DFT results

[SevenNet-l3i5 (machine-learned potential)] SmOF (R-3m), (0001) surface, 12.8 Å film: surface energy = 0.95 J/m2
[PET-OMat-S (machine-learned potential)] MgZn₂S₂Se (100) surface (Imm2), film 9.7 angstroms in thickness: surface energy = 0.39 J/m2
[DFT-PBEsol] TaPd₂Au₆ (001) surface (C2/m), film 12.2 angstroms in thickness: surface energy = 1.32 J/m2
[DFT-PBEsol] Na₄TlI₅ (010) surface (Immm), film 13.2 angstroms in thickness: surface energy = 0.09 J/m2
[PET-OMat-S (machine-learned potential)] CrB-type manganese monoboride (100) surface, film 4.4 angstroms in thickness: surface energy = 3.32 J/m2
[hybrid DFT (HSE06)] Hf4PdCu (P4/mmm), (110) surface, 9.0 Å film (remark: doubtful: it includes the strain energy of another functional's geometry): surface energy = 1.94 J/m2
[DFT (LDA)] WAlO₄ (010) surface (Cmmm), film 6.6 angstroms in thickness (remark: doubtful: it includes the strain energy of another functional's geometry): surface energy = 1.20 J/m2
[rev-vdW-DF2] Mg₄NbRh₅ (101) surface (P4/mmm), film 12.2 angstroms in thickness (remark: doubtful: it includes the strain energy of another functional's geometry): surface energy = 2.15 J/m2
[vdW-DF2] HgZnSSe (Pm), (010) surface, 6.0 Å film (remark: doubtful: it includes the strain energy of another functional's geometry): surface energy = 0.26 J/m2
[MS-PBEl] YAgSe₂ (112̄0) surface (P3̄m1), film 12.1 angstroms in thickness (remark: doubtful: it includes the strain energy of another functional's geometry): surface energy = 0.46 J/m2
[r2SCAN+rVV10+SOC] Fr₂HgF₂Cl₂ (100) surface (I4/mmm), film 7.4 angstroms in thickness (remark: doubtful: it includes the strain energy of another functional's geometry): surface energy = 0.31 J/m2
[hybrid DFT (HSE06)] MgCuSb (P63mc), (10-10) surface, 3.7 Å film (remark: doubtful: it includes the strain energy of another functional's geometry): surface energy = 0.81 J/m2
[hybrid DFT (HSE06)] Mg₂AuAg (110) surface (Fm3̄m), film 13.9 angstroms in thickness (remark: doubtful: it includes the strain energy of another functional's geometry): surface energy = 0.90 J/m2
[hybrid DFT (HSE06)] CuIrS2 (C2/m), (100) surface, 11.7 Å film: surface energy = 0.81 J/m2
[DFT (LDA)] CaMg₅Cu₂ (010) surface (Immm), film 12.3 angstroms in thickness (remark: doubtful: it includes the strain energy of another functional's geometry): surface energy = 0.87 J/m2
[DFT (r2SCAN)] NiO₂F (110) surface (C222₁), film 7.9 angstroms in thickness (remark: doubtful: the reference from which the result counts may be unsound): surface energy = 0.16 J/m2